Formula; Space group; Case; Theory; Remark; Result
Q³ α-cristobalite SiO2(101) surface (4.9 SiOH nm⁻²); -; band of the antisymmetric deformation of CH3 bonded to C (6 modes per cell) at the reacting site after the step O-H* + Hf(OEt)4 → O-Hf(OEt)3* + EtOH, in-plane cell area of 1.6 nm²; DFT-PBEsol; "not checked against measurements; the product may have lower forms"; IR intensity per cell with the field normal to the surface 3.7 km/mol
the aqueous cleavage of the Si-H bond of Si(SiH3)3-H (a cluster model of silicon) by water; -; 1 further explicit water, in pure water, direct path with no adduct; DLPNO-CCSD(T)/CBS//B3LYP-D4 plus ωB97M-V/SMD solvation; this method missed its lab check; "overall free-energy barrier ΔG‡ (25 °C, largest climb from the reactants or any earlier minimum) 188.8 kJ mol⁻¹; decadic logarithm of the Eyring–Polanyi rate per bond in s⁻¹ at 25 °C in neat water -20.3"
GaN (gallium nitride); -; Al_Ga-Zn_Ga associate, charge 0, spin 1/2, about C1 symmetry, nucleus: Ga with 4 N at 1.93 to 1.96 Å, 1.95 Å from the atom with the most spin, the 2nd highest in isotropic coupling's size of 3 such; DFT-HSE06; the isotropic part lacks core polarization; "⁶⁹Ga principal hyperfine coupling constant (smallest in magnitude) -86.8 MHz; ⁶⁹Ga A-tensor eigenvalue of intermediate magnitude -91.2 MHz; gallium-69 hyperfine parameter along the principal axis of strongest coupling -91.4 MHz"
InGaZnO4 quenched into the amorphous state at 270 K ps⁻¹; -; O atom (neighbours Zn at 2.06 Å (which has 5 O), In at 2.10 Å (6 O), Zn at 2.12 Å (5 O), In at 2.21 Å (6 O)), pristine, quenched model 6, 1 eV broadening, energies calibrated against the measured ZnO peak; r2SCAN with half a core hole; "such values missed their lab check; a learned potential made the glass"; "oxygen K-edge XAS onset (0.25 Mb cross-section threshold) 530.96 eV; O K-edge XAS centroid (528–548 eV) 538.75 eV; energy of the 1st of 3 peaks in the oxygen K-edge X-ray absorption spectrum 533.6 eV; energy position of oxygen K-edge XANES peak 2 of 3 540.1 eV; O K-edge absorption peak energy (3rd of 3 peaks) 544.9 eV"
bare Cu(100); -; ordered monolayer of the carboxylic acid C12H22O2 (R-COOH → RCOO* + ½ H2, R = undec-10-enyl); r2SCAN+rVV10 on rev-vdW-DF2 geometries; "not checked against measurements; a small difference, which magnifies errors"; "incremental reaction energy per added molecule (3.94 → 4.51 nm⁻², negative if exothermic) -1.8 eV; incremental reaction energy per added molecule (4.51 → 5.26 nm⁻², negative if exothermic) -2.5 eV"
diffusion of the interstitial H in bulk C54 TiSi2; -; -; DFT-r2SCAN; this method missed its lab check; migration barrier E_m 0.39 eV
Os (osmium); P63/mmc; free-standing (0001) nanofilm (thickness 1.08 nm), thickness: 5 atomic layers, top-side adsorbate: ordered H at 7.7 atoms/nm², temperature: 300 K, transport direction: [1-100]; DFT-r2SCAN; not checked against measurements; "Sharvin conductance per unit width with E_F shifted by -0.2 eV 17.4 G₀/nm; Sharvin conductance per unit width with E_F shifted by -0.1 eV 18.7 G₀/nm; Sharvin conductance per unit width with E_F shifted by +0.1 eV 18.7 G₀/nm; Sharvin conductance per unit width with E_F shifted by +0.2 eV 19.0 G₀/nm"
In-Ga-Zn oxide (amorphous, 2:3:1 metal atomic ratio); -; "In atom (bonded to 6 O; 3.64 Å from the defect) at an O vacancy with one H 3.9 Å away (charge -1; as H on metal; the missing O was bonded to 1 In, 2 Ga and 1 Zn; the metals nearest to the vacant site are Zn at 1.5 Å, Ga at 1.8 Å, Ga at 2.1 Å, Zn at 2.6 Å and In at 3.6 Å)"; DFT-r2SCAN; "not checked against measurements; a learned potential made the glass; metals trap two of the electrons, and in HSE06 such forms are almost never as stable as charge +1; without the cell's charged background, about 0.2 eV higher per unit of positive charge; with the core hole its sign may differ"; "initial-state In 1s core-level binding energy shift relative to the In average in the defect-free film 0.12 eV; initial-state contribution to the In 1s binding energy shift, referenced to the same atom with no defect present -0.05 eV"
CH3 on Me-amd-precovered Rh(111) (2.5 Me-amd/nm²); -; 1.57 nm² cell, Me-amd: N,N'-dimethylacetamidinate; RPBE//rev-vdW-DF2; the same calculation in rev-vdW-DF2 missed its lab check on clean surfaces; adsorbate binding energy (negative = attractive) -1.13 eV
monoclinic zirconia; P21/c; N_O, O site with Zr coordination number 3 and average bond distance 2.09 Å, supercell moment 0 μB for charge +1, 1 μB for charge 0; DFT-HSE06; "one charge is never the lowest (negative U); a lower electronic state was found; such values missed their lab check"; energy released on relaxing charge state +1 from the equilibrium geometry of charge state 0 to its own 2.43 eV
substitutional Li on the Zr site in amorphous ZrB2; -; average over sites; DFT-r2SCAN; "not checked against measurements; a learned potential made the glass; sites were chosen for an easy hop of the host's atom"; "impurity–vacancy binding energy with a neighboring V_Zr (positive values mean attraction) 0.08 eV; hopping barrier to a neighbouring vacant Zr site 0.25 eV; vacancy-assisted diffusion activation energy measured from the Zr self-diffusion value (difference of migration barriers, less the binding to the vacancy) -1.12 eV"
rock salt Zn0.67Mg0.33O with Se on 4.17% of the anion sites; -; stress-free, one quasi-random Zn32Mg16O46Se2 cell; HSE06 on r2SCAN+rVV10 geometries; not checked against measurements; "E_VBM − E_VBM(wurtzite), aligned at the anions 0.31 eV; CBM offset from the wurtzite phase with alignment at the anions 0.51 eV"